Simulation summary

Se2 Si1 Te2 (R-3m, No. 166) by r2SCAN+rVV10 → volume per atom 27.0 A^3/atom
silver copper fluoride Ag3CuF6 (P21/c, No. 14) by r2SCAN → shear elastic modulus 11 GPa, elastic modulus 31 GPa
Fe3Al2 intermetallic (I4, No. 79) by PBEsol → bulk modulus B 137 GPa
beta-boron trioxide by r2SCAN → density ρ 3.10 g cm⁻³, E_coh 6.71 eV per atom; vs observed: density 3.11 g/cm³ (B2O3-II); B2O3 (phase not stated): cohesive energy 754.43 kcal/mol (single crystal, atomization enthalpy at 298.15 K)
MnCo2Ga4 intermetallic (P4/mmm, No. 123) by r2SCAN → magnetic moment per atom 0.20 μB per atom
lutetium cobalt carbide LuCoC (P4/nmm, No. 129) by PBEsol+DMFT at 600 K with a fixed double counting → magnetic-ion character at the poorer band edge in DMFT, set to 0 if gapless or if a wide band determines the gap 0.00 %
gold difluoride (Immm, No. 71) by HSE06 → calculated direct gap E_g^dir 2.81 eV
B1 C3 K2 N3 (Fdd2, No. 43) by AFQMC on cohesion (with the RPA's size correction) → auxiliary-field QMC cohesive energy E_coh 5.27 eV per atom, relative correlation contribution to the cohesive energy 35 %
gallium ruthenium niobium oxide GaRuNbO6 (P-1, No. 2) by r2SCAN → calculated E_gap 0.25 eV
scandium iron silicide ScFeSi (Pnma, No. 62), (101) slab by r2SCAN → electron work function 3.34 eV
LiNbMnAl intermetallic (F-43m, No. 216), double counting: fixed, bands: r2scan, kelvin: 600 by r2SCAN+DMFT at 600 K with a fixed double counting → magnetic-ion character at the poorer band edge in DMFT, set to 0 if gapless or if a wide band determines the gap 0.00 %
O1 Se2 Ti2 (P63/m, No. 176) by HSE06+D3 (remark: the magnetic order is undecided) → magnetic moment per atom 0.00 μB per atom